r2SCAN gives YIn3/O-terminated diamond(100) a specific interface energy γi of -3.48 J m-2. r2SCAN gives Ag/InAs(100) a specific interface energy γi of 0.72 J m-2. r2SCAN predicts that HfC/β-Ga2O3(001) has a specific interface energy γi of -2.32 J m-2. r2SCAN gives Na/InGaAs2(001) a specific interface energy γi of -0.75 J m-2. r2SCAN predicts that ZrTe3/Si(111) has a specific interface energy γi of 0.54 J m-2. r2SCAN gives V5Si3/Si(110), with S segregation a specific interface energy γi of 1.23 J m-2. r2SCAN gives Ga/AlN(0001) a specific interface energy γi of 1.63 J m-2. r2SCAN predicts that Pt7Cu/GaN(0001) has a specific interface energy γi of 0.05 J m-2. r2SCAN gives La3In/c-BN(001) a specific interface energy γi of 2.68 J m-2. r2SCAN gives Nb on GaAs(110) a specific interface energy γi of -0.18 J m-2. r2SCAN gives V3Rh/InAlAs2(001) a specific interface energy γi of 1.13 J m-2. r2SCAN gives GdSi2 on Si(001), with segregated Te a specific interface energy γi of 0.64 J m-2. r2SCAN predicts that W on AlAs(001) has a specific interface energy γi of 2.15 J m-2. r2SCAN predicts that LaC2/6H-SiC(0001) has a specific interface energy γi of 1.83 J m-2. r2SCAN gives ZrGe2/InGaP2(110) a specific interface energy γi of 0.47 J m-2. r2SCAN gives CrP2/AlGaAs2(001) a specific interface energy γi of 1.27 J m-2.